DFT results

Q: What does LAK ΔSCF on r²SCAN geometries give for a Ga atom (with a share of the trapped electrons; neighbours O at 1.87, 1.88 and 1.91 Å; nearest metal Ga at 2.40 Å; 3.31 Å from the defect) at interstitial H (charge -1; as a hydroxyl; nearest metals Ga at 2.3 Å, Ga at 2.3 Å, Ga at 2.4 Å, Ga at 2.5 Å and Ga at 2.9 Å) in amorphous Ga2O3 (remark: not checked against measurements; a learned potential made the glass; metals trap two of the electrons; includes a lasting rearrangement of the glass; without the cell's charged background, about 0.2 eV higher per unit of positive charge)?
A: The Ga 2p chemical shift in binding energy, referenced to the average of all Ga sites in the defect-free film is -0.58 eV.

Task: estimate the HSE06 ΔSCF on r²SCAN geometries result for a Ga atom (with a share of the trapped electrons; neighbours O at 1.83, 1.88 and 1.94 Å; nearest metal Zn at 2.40 Å; 1.74 Å from the defect) at an O vacancy (charge 0; the missing O was bonded to 1 Ga and 2 Zn; nearest metals Zn at 1.5 Å, Ga at 1.7 Å, Zn at 1.9 Å, Ga at 3.2 Å and In at 3.6 Å) in amorphous In-Ga-Zn oxide (In:Ga:Zn = 1:4:1) (remark: not checked against measurements; a learned potential made the glass; includes a lasting rearrangement of the glass).
Answer: Ga 2p chemical shift in binding energy, referenced to the average of all Ga sites in the defect-free film -0.55 eV

Task: estimate the HSE06 ΔSCF on r²SCAN geometries result for a Ga atom (with a share of the trapped electrons; neighbours O at 1.91, 2.09, 2.18 and 2.27 Å; nearest metal Zn at 2.58 Å; 1.52 Å from the defect) at an O vacancy with one H 2.4 Å away (charge -1; as H on metal; the missing O was bonded to 2 Ga and 1 Zn; the metals nearest to the vacant site are Ga at 1.5 Å, Zn at 1.7 Å, Ga at 2.1 Å, Ga at 2.6 Å and Ga at 2.9 Å) in a-Ga-Zn-O (cation ratio Ga:Zn = 5:1) (remark: not checked against measurements; a learned potential made the glass; metals trap two of the electrons; without the cell's charged background, about 0.2 eV higher per unit of positive charge).
Answer: Ga 2p chemical shift in binding energy, referenced to the average of all Ga sites in the defect-free film -0.47 eV

Task: estimate the HSE06 ΔSCF on r²SCAN geometries result for N on the P site paired with S on the P site (NP–SP) in zinc-blende gallium phosphide (charge +1, atom: Ga with 1 N at 2.02 Å, 2 P at 2.37 Å and 1 S at 2.52 Å, 2.0 Å from the defect) (remark: such values missed their lab check, which had only other elements; one k-point can split like atoms by about 0.3 eV).
Answer: Ga 2p core-level binding energy shift from the defect-free crystal 0.97 eV

Q: What does LAK ΔSCF on r²SCAN geometries give for a Ga atom (with a share of the trapped electrons; neighbours O at 1.94, 1.95 and 1.97 Å; nearest metal Zn at 2.44 Å; 1.47 Å from the defect) at an O vacancy with one H 3.4 Å away (charge -1; as H on metal; the missing O was bonded to 3 In and 1 Ga; the metals nearest to the vacant site are Ga at 1.5 Å, Zn at 1.9 Å, Ga at 2.2 Å, Zn at 3.2 Å and Ga at 3.3 Å) in non-crystalline InGaZnO4 (remark: not checked against measurements; a learned potential made the glass; metals trap two of the electrons, and in HSE06 such forms are almost never as stable as charge +1; without the cell's charged background, about 0.2 eV higher per unit of positive charge)?
A: The Ga 2p chemical shift in binding energy, referenced to the average of all Ga sites in the defect-free film is -0.26 eV.

Q: What does PBEsol ΔSCF on HSE06 geometries give for a Ga atom (bonded to 3 N at 1.91 to 2.00 Å and 1 O at 1.94 Å; bonded to the added O; 1.2 Å into the Al0.25Ga0.75N from the interface at the N face (000-1) of Al0.25Ga0.75N) at an N dangling bond (backed by two Al and one Ga) with O in place of the N (charge 0; 1.0 Å into the Al0.25Ga0.75N from the interface at the N face (000-1) of Al0.25Ga0.75N) in a stack of Al0.25Ga0.75N/SiO2 heterostructure formed on the polar surfaces of Al0.25Ga0.75N (remark: atoms' shifts narrowly missed their lab check; one small model of the interface)?
A: The defect-induced shift in the Ga 2p binding energy of the same atom is 0.33 eV, the initial-state part of the defect-induced Ga 2p BE shift (same atom, with vs. without the defect) is 0.24 eV and the final-state contribution to the Ga 2p core-level shift relative to the same atom without the defect is 0.09 eV.

Task: estimate the HSE06 ΔSCF on r²SCAN geometries result for a Ga atom (neighbours O at 1.89, 1.94, 1.97 and 2.04 Å; H at 1.58 Å; nearest metal Ga at 2.96 Å; 1.58 Å from the defect) at interstitial H (charge -1; as H on metal; nearest metals Ga at 1.6 Å, Ga at 1.9 Å, Ga at 2.6 Å, Ga at 2.9 Å and Ga at 3.0 Å) in a-In-Ga-O (cation ratio In:Ga = 1:5) (remark: not checked against measurements; a learned potential made the glass; usually not the lowest form at this charge; without the cell's charged background, about 0.2 eV higher per unit of positive charge).
Answer: Ga 2p chemical shift in binding energy, referenced to the average of all Ga sites in the defect-free film 0.00 eV

Q: What does HSE06 ΔSCF on r²SCAN geometries give for a Ga atom (with a share of the trapped electrons; neighbours O at 1.84, 1.91 and 1.96 Å; nearest metal Ga at 2.54 Å; 3.81 Å from the defect) at an O vacancy holding one H (charge -1; as H on metal; the missing O was bonded to 2 In and 2 Ga; nearest metals Ga at 1.7 Å, Ga at 1.9 Å, In at 2.9 Å, In at 3.4 Å and In at 3.4 Å) in amorphous In-Ga-Zn oxide (In:Ga:Zn = 3:2:1) (remark: not checked against measurements; a learned potential made the glass; it may ionize in a larger cell; metals trap two of the electrons, and in HSE06 such forms are almost never as stable as charge +1; includes a lasting rearrangement of the glass; without the cell's charged background, about 0.2 eV higher per unit of positive charge)?
A: The Ga 2p chemical shift in binding energy, referenced to the average of all Ga sites in the defect-free film is -0.52 eV.

Q: What does LAK ΔSCF on r²SCAN geometries give for a Ga atom (neighbours O at 1.88, 1.89 and 1.98 Å; H at 1.55 Å; nearest metal Ga at 3.02 Å; 1.55 Å from the defect) at interstitial H (charge -1; as H on metal; nearest metals Ga at 1.6 Å, Ga at 3.3 Å, Ga at 3.4 Å, Ga at 3.5 Å and Ga at 3.5 Å) in a-Ga-Zn-O (cation ratio Ga:Zn = 2:1) (remark: not checked against measurements; a learned potential made the glass; usually not the lowest form at this charge; without the cell's charged background, about 0.2 eV higher per unit of positive charge)?
A: The Ga 2p chemical shift in binding energy, referenced to the average of all Ga sites in the defect-free film is 0.13 eV.

Task: estimate the r²SCAN ΔSCF result for a Ga atom (neighbours O at 1.84, 1.88, 1.95 and 1.97 Å; H at 1.80 Å; nearest metal Ga at 2.76 Å; 1.8 Å from the defect) at interstitial H (charge -1; as H on metal; nearest metals Ga at 1.8 Å, In at 2.0 Å, In at 2.1 Å, Ga at 3.0 Å and Ga at 3.6 Å) in amorphous In-Ga oxide (In:Ga = 1:2) (remark: not checked against measurements; a learned potential made the glass; usually not the lowest form at this charge; without the cell's charged background, about 0.2 eV higher per unit of positive charge).
Answer: Ga 2p chemical shift in binding energy, referenced to the average of all Ga sites in the defect-free film 0.03 eV

Q: What does r²SCAN ΔSCF give for a Ga atom (neighbours O at 1.84, 1.85 and 1.87 Å; H at 1.64 Å; nearest metal Zn at 2.98 Å; 1.64 Å from the defect) at an O vacancy holding one H (charge +1; as H on metal; the missing O was bonded to 1 In, 1 Ga and 2 Zn; nearest metals Ga at 1.8 Å, Zn at 2.0 Å, In at 2.5 Å, Zn at 2.6 Å and Ga at 3.2 Å) in amorphous InGaZnO_x (In/Ga/Zn molar ratio 1/1/4) (remark: not checked against measurements; a learned potential made the glass; without the cell's charged background, about 0.2 eV higher per unit of positive charge)?
A: The Ga 2p chemical shift in binding energy, referenced to the average of all Ga sites in the defect-free film is 0.38 eV.

Q: What does HSE06 ΔSCF on r²SCAN geometries give for S on the N site paired with Zn on the Ga site (SN–ZnGa) in wurtzite gallium nitride (charge 0, atom: Ga with 3 N at 1.92 Å and 1 S at 2.23 Å, 2.2 Å from the defect) (remark: such values missed their lab check, which had only other elements)?
A: The Ga 2p core-level binding energy shift from the defect-free crystal is 0.33 eV.